r2SCAN+rVV10 gives C20H22CuO4 (P-1) a field gradient Vzz (Cu) of 5.11 ×10²¹ V/m², a field gradient's asymmetry (Cu) of 0.94, a quadrupole coupling size (Cu) of 27.2 MHz and a highest NQR line (Cu) of 15.5 MHz.
r2SCAN meta-GGA predicts that orthorhombic Zn6GaAl5 (Cmmm) has an electrons per atom (filled shells, Zn 3d) of 9.9, a band centre from the Fermi level (filled shells, Zn 3d) of -7.98 eV, an electrons per atom (filled shells, Ga 4s) of 1.3, a band centre from the Fermi level (filled shells, Ga 4s) of -6.42 eV, an electrons per atom (filled shells, Ga 4p) of 2.7 and a band centre from the Fermi level (filled shells, Ga 4p) of -4.36 eV.
r2SCAN meta-GGA predicts that La2CoSi3 (Fmmm) has a plasma frequency of 1.57 eV, a rms Fermi velocity of 2.11 ×10⁵ m/s, a resistivity times mean free path of 45.8 ×10⁻¹⁶ Ω m², a lowest plasma frequency of 1.20 eV, a highest plasma frequency of 1.85 eV and a resistivity times mean free path along best axis of 36.5 ×10⁻¹⁶ Ω m².
r2SCAN meta-GGA predicts that orthorhombic Ti4AlN2 (Cmcm) has a reflectance (450 nm) of 50 %, a reflectance (550 nm) of 51 %, a reflectance (633 nm) of 51 % and a reflectance (650 nm) of 51 %.